Pt2NiAl4 (R-3m) by DFT-PBEsol → second-order elastic constant C33 258.9 GPa, second-order elastic constant C44 36.66 GPa, VRH Poisson's ratio 0.387, longitudinal sound speed in the polycrystalline material 4.915 km s⁻¹, speed of sound (shear waves, polycrystal) 2.107 km s⁻¹, Debye temperature (elastic) 289.3 K
C13H12N2O2 (P-1), +1.6% (001) biaxial strain by r²SCAN+D4 → hole eff. mass (directional harmonic avg.) 4.601 m₀, strain energy E_s 0.124 meV per atom, avg. in-plane stress (+ = tension) 0.115 GPa
LaNd2SnO (P4/mmm) by LDA+U → density of states within about 0.2 eV of the Fermi energy 0.894 states/eV per atom, near-E_F spin polarization 20.70 %, maximum site-projected spin moment 2.998 μ_B
Ag2ScGaS4 (I-42m) by DFT-PBEsol → bulk modulus B 70 GPa